First-principles data

rock-salt TlBr by r2SCAN+rVV10 -> Tl s-orbital contribution to the top of the valence band 35 %
SrRu2O6 [#162] by r2SCAN+rVV10 -> ΔHf -1.69 eV per atom